HSE06 gives AcCdPO (P4/nmm) a theoretical lowest direct bandgap of 2.00 eV.